Computed values

unsupported 2-cation-layer slab model of the (111) surface of cubic fluorite CeO₂ (Fm-3m), bare
functional: one-shot HSE06 on r2SCAN+rVV10 orbitals and geometries
remark: not checked against measurements; one-shot gaps come out too wide in this compound; the k-mesh can miss a band edge
average electron affinity (EA) of the top and bottom surfaces: 2.66 eV
calculated band gap (counting any surface states): 4.42 eV

O vacancy near the (0001)-oriented 4H-SiC/Al₂O₃ interface, 4.8 Å into the amorphous Al2O3 from interface 1, the Si face, (0001), of 4H-SiC against Al2O3, at a site bonded to 4 Al
functional: HISS
remark: one site in one model; a metastable level in HSE06; a lower structure may be missing; the same calculation in HSE06 missed its lab check
ε(+2/+1) − E_VBM, 4H-SiC: 2.23 eV